With PET-OMat-S (machine-learned potential), we obtain for a (10-10)-oriented CoPdSn2 surface (space group P-3m1) (10.2 Å film) a surface energy per unit area of 0.95 J/m2. With hybrid DFT (HSE06), we obtain for a (11-20)-oriented CsTlO2 surface (space group R-3m) (5.3 Å film) a theoretical minimum direct band gap of 3.179 eV.